formula; case; functional; remark; result
aqueous cleavage of the Si-Ge bond of SiH-Ge at a corner of a ten-atom cage cut from silicon and capped with H, as on a (111) face, with Si elsewhere (a cluster model of SiGe) by F⁻; 3 further explicit waters, etchant at 1 mol/L, associative path; ωB97M-V/SMD//B3LYP-D4; this method missed its lab check; "electronic energy of the pre-reaction complex with respect to the separated reactants -27.1 kJ mol⁻¹; electronic energy of the first saddle point (Si–F bond formation) measured from the separated reactants -15.2 kJ mol⁻¹; Eel(INT1, adduct) − Eel(separated reactants) -26.1 kJ mol⁻¹; electronic energy of the post-cleavage intermediate Int2 (new ligand on the central atom) relative to the separated-reactant asymptote 3.6 kJ mol⁻¹; electronic energy of the third intermediate, bond-cleaved species carrying a new group on the central atom, measured from the separated reactants 6.6 kJ mol⁻¹; Eel(TS4, H transfer) − Eel(separated reactants) 39.1 kJ mol⁻¹"
aqueous oxidation of the Si-Si bond of SiH(OSiH3)2-SiH3 (a cluster model of silicon's native oxide) by ClO⁻; 3 further explicit waters, etchant at 1 mol/L, multistep oxidation; ωB97M-V/SMD//B3LYP-D4; this method missed its lab check; "electronic energy of the pre-reaction complex with respect to the separated reactants -41.9 kJ mol⁻¹; electronic energy of the first saddle point (Si–O bond formation) measured from the separated reactants -39.7 kJ mol⁻¹; electronic energy of INT (adduct) relative to infinitely separated reactants -59.6 kJ mol⁻¹; electronic energy of the second transition state relative to the separated reactants (Si-O forms, Si-Si breaks and O-Cl breaks) -43.6 kJ/mol; Eel(product complex) − Eel(separated reactants) -587.1 kJ mol⁻¹"
the aqueous cleavage of the Ge-Si bond of GeH2(SiH3)-SiH3 (a cluster model of SiGe) by water; 6 further explicit waters, in pure water, direct path with no adduct; ωB97M-V/SMD//B3LYP-D4; this method missed its lab check; "electronic energy of the pre-reaction complex with respect to the separated reactants -24.0 kJ mol⁻¹; relative electronic energy of the bond-cleaved intermediate with a new group on the central atom (separated reactants as zero) 137.2 kJ mol⁻¹; Eel(TS2, 2 H transfers) − Eel(separated reactants) 144.9 kJ mol⁻¹; Eel(product complex) − Eel(separated reactants) -10.6 kJ mol⁻¹"
the aqueous cleavage of the Si-O bond of SiF3-OSiH3 (a cluster model of SiO2) by H2O2 (keeping its O-O bond); 3 further explicit waters, etchant at 1 mol/L, associative path; ωB97M-V/SMD//B3LYP-D4; this method missed its lab check; "electronic energy of the pre-reaction complex with respect to the separated reactants -24.3 kJ mol⁻¹; electronic energy of the first saddle point (Si–O bond formation) measured from the separated reactants -21.1 kJ mol⁻¹; Eel(INT1, adduct) − Eel(separated reactants) -39.8 kJ mol⁻¹; electronic energy of TS2 (H transfer) relative to the separated reactants -23.6 kJ mol⁻¹; electronic energy of the addition intermediate Int2 relative to the separated-reactant asymptote -42.9 kJ mol⁻¹; relative electronic energy of TS3 (Si-O bond formation with one H transfer) vs. separated reactants -3.0 kJ mol⁻¹"